DFT results

[r²SCAN+rVV10] RbZn4As3 (P4/mmm), neutral hydrogen interstitial, relative to the pure elements, supercell of 32 atoms (remark: doubtful: it includes the strain energy of another functional's geometry): formation energy E_f = 1.02 eV
[DFT-LDA] LaCuGa3 (I4mm), neutral vacancy on the lanthanum sublattice, relative to the pure elements, supercell of 25 atoms (remark: doubtful: it includes the strain energy of another functional's geometry): formation energy E_f = 4.40 eV
[PBE+D3(BJ)] WVS4 (Amm2), neutral antisite vanadium on the tungsten sublattice, -3% biaxial (10-10) strain, 24-atom supercell, elemental reference states: formation energy E_f = -0.09 eV
[PBE+D3] rutile germanium dioxide (P4_2/mnm), neutral vacancy on the oxygen sublattice, 24-atom supercell, O-rich conditions (remark: doubtful: it includes the strain energy of another functional's geometry): formation energy E_f = 4.45 eV
[DFT-LDA] stannite-type CZTSe, neutral oxygen interstitial, relative to the pure elements, supercell of 32 atoms (remark: doubtful: it includes the strain energy of another functional's geometry): formation energy E_f = -0.53 eV
[DFT (PBE)] Ta3CN2 (P-6m2), neutral vacancy on the carbon sublattice, relative to the pure elements, supercell of 24 atoms: formation energy E_f = 2.10 eV
[MACE-MPA-0 (machine-learned potential)] ScInN2 (P2/m), neutral antisite scandium on the indium sublattice (site 2 of 2), relative to the pure elements, supercell of 24 atoms: formation energy E_f = -4.60 eV
[DFT (PBE)] Na6HgSb (P-6m2), neutral O interstitial, 24-atom cell, from the pure elements (remark: doubtful: it includes the strain energy of another functional's geometry): formation energy E_f = -3.60 eV